* scandium trialuminide (Al<sub>3</sub>Sc) in #221, Cu₃Au-type, simple shear on the (110) plane in the [001] direction, other stress components relaxed: PBEsol true shear stress τ at γ = 21% 13.3 GPa
* cobalt metal (Co) in #194, shear plane (0001), shear direction [1-100], constant isotropic confining pressure 8 GPa, all other stresses relaxed, stress and strain zeroed after pressurization: r²SCAN true shear stress τ at γ = 1.4% 1.50 GPa, true shear stress τ at γ = 2.4% 1.94 GPa, true shear stress τ at γ = 3.5% 2.60 GPa, true shear stress τ at γ = 5.2% 3.56 GPa, true shear stress τ at γ = 6.1% 3.93 GPa, true shear stress τ at γ = 7% 4.23 GPa